GW (G0W0@PBE) predicts that hexagonal La2O3 (P-3m1) has a calculated band gap of 5.8 eV. Experiment gives it a band gap of 6.0 eV.